First-principles data

Q: What does HSE give for a Ta–Mg defect pair (TaHf–MgHf) in baddeleyite-type hafnia (charge -2, spin 1/2, about C1 symmetry, nucleus: O with 1 Ta at 1.98 Å, 1 Hf at 2.00 Å and 1 Mg at 2.04 Å, 1.98 Å from the atom with the most spin)?
A: The Fermi contact hyperfine coupling a_iso of ¹⁷O is 2.76 MHz, the ¹⁷O anisotropic hfi parameter (A∥ − a)/2 is -1.83 MHz, the e²qQ/h for ¹⁷O is 1.22 MHz, the η_EFG is 0.86, the net spin within the atom's Voronoi cell is 0.012 electrons and the PAW-sphere p spin population of the atom is -0.006 electrons.

Q: What does HSE give for an added N atom (bonded to 2 O at 1.23 to 1.24 Å and 1 In at 2.39 Å; 5.0 Å into the amorphous In2O3 from the interface) at N on O's site with added H (charge +6; 4.6 Å into the amorphous In2O3 from the interface) in a stack of all-amorphous HfO2-on-In2O3 stack (remark: one small model of the interface; includes a wider rearrangement of the stack; an unsure alignment; atoms move off their sites)?
A: The ground-state intrinsic atomic orbital (IAO) charge on the nitrogen atom is 0.37 e.

Task: estimate the r2SCAN+rVV10 result for monoclinic (P21/c) HfO2 with Sr on 3.12% of the cation sites and Ta on 6.25% of the cation sites (stress-free, one quasi-random Hf29Ta2SrO64 cell) (remark: not checked against measurements).
Answer: average high-frequency dielectric constant ε∞ 4.63

Q: What does r²SCAN give for P-4m2 InAlP2 with 6.8×10²⁰ C atoms/cm³ occupying 6.25% of the Al positions (ordered alloy, periodic array of neutral dopants, at the undoped r2SCAN lattice, site symmetry m, no spin-orbit coupling) (remark: not checked against measurements; another form is close in energy, and other methods may prefer it)?
A: The change in VBM energy due to doping, with the host atom cores as reference is 0.054 eV, the unfolded weight at the valence band edge Ev is 77 %, the projection of the VBM state onto C is 0.9 %, the VBM spin splitting (minority − majority) is 0.034 eV, the ΔEC on doping (host-core aligned) is 0.091 eV and the spectral weight retained by the conduction band edge is 75 %.

Q: What does HSE give for Fe on B's site in BN in F-43m (charge -1, spin 2, about D2d symmetry, nucleus: B with 4 N at 1.51 to 1.59 Å, 2.59 Å from the atom with the most spin, mean of 4 alike) (remark: in a test radical the isotropic part was over 25% off the all-electron value)?
A: The boron-11 hyperfine tensor eigenvalue closest to zero is 1.18 MHz, the ¹¹B principal hyperfine component A2 (intermediate in magnitude) is 1.58 MHz, the principal ¹¹B hyperfine coupling constant with the largest absolute value is 5.23 MHz and the core-polarization correction to the ¹¹B Fermi-contact hyperfine coupling is -0.03 MHz.

Q: What does rev-vdW-DF2 give for the reaction MoH2Cp2* → MoHCp2* + H* on Mo(321) precovered with 1.8 (Cp) per nm² (1.67 nm² cell) (remark: this method missed its lab check on clean surfaces' barriers; an adsorbate's ring lies on the surface, and has nearly left its metal; an adsorbed state may be short-lived; it may split as it lands)?
A: The Ea from the adsorbed reactant is 0.01 eV.

Q: What does DFT-LDA give for (Sr, Zr)-codoped w-AlN with Sr on 25% and Zr on 25% of cation sites (stress-free, one quasi-random Al24Sr12Zr12N48 cell, uniform polarization reversal through the layered hexagonal structure) (remark: not checked against measurements)?
A: The switching barrier Eb is 150.1 meV per formula unit, the energy difference between the reversed and initial states at fixed dopant positions is -2.2 meV per formula unit and the switched charge density along c divided by two (Ps) is 94.8 μC/cm2.

Task: estimate the r2SCAN with HSE06 band edges result for an interstitial Co atom (Co_i) in hafnon (hafnium silicate) (in the growth that favours it most, with chemical potentials relative to the elements of 0 eV for Co) (remark: a lower state may be missing; an unsure finite-size correction; not checked against measurements).
Answer: E_f(q = +3, EF = E_VBM) -4.84 eV

Q: What does HISS give for C_O defect near the interface between amorphous SiO2 and the amorphous InGaZnO4 beneath it (1.2 Å into the amorphous SiO2 from interface 1) (remark: one site in one model; one charge is only metastable; includes a wider rearrangement of the stack; the same calculation in HSE06 missed its lab check)?
A: The Fermi level above the amorphous InGaZnO4 VBM at which charge states +2 and +1 have equal formation energy is 4.80 eV and the Fermi level above the amorphous InGaZnO4 VBM at which charge states +2 and -1 have equal formation energy is 3.56 eV.

Task: estimate the transition-state theory on rev-vdW-DF2 on r2SCAN+rVV10 geometries result for one H2O molecule in non-crystalline Y2Si2O7 (remark: not checked against measurements; a learned potential made the glass; may hold only below about 10^-6 Pa; for the intact gas, which may also react with the glass; uncertain by an order of magnitude or more; a real film may be far more permeable; in some cells the gas reacts beyond the saddle, or a lower path may be missing, or what the saddle joins is unconfirmed, or the barrier is only a lower bound for its path, or one of the path's saddles is unconfirmed, so the barrier may be too low, or the top is approximate, as no saddle converged).
Answer: 5-cell median of log₁₀ permeability at 25 °C in the dilute limit, with permeability in mol·m/(m²·s·Pa) -40.7

Task: estimate the HSE06//r2SCAN+rVV10 result for the removal of one surface atom as InI3(g) on initially bare InP(110), after adsorbing 2.7 I per nm² (1.47 nm² cell) (remark: not checked against measurements; a rebuilt layer, which a real surface needn't reach; an upper bound).
Answer: energy required for removal at the least strongly held site found, any ligands being taken from the surface 4.13 eV

Task: estimate the r2SCAN+rVV10 result for a single Br atom interacting with a perfect free-standing monolayer of 1H-WSe2 (at the transition state for passing through) (remark: bonds of the sheet break open; new bonds form within the sheet; within the noise).
Answer: 3rd largest harmonic wavenumber from the guest-only partial Hessian (sheet fixed) 77 cm^-1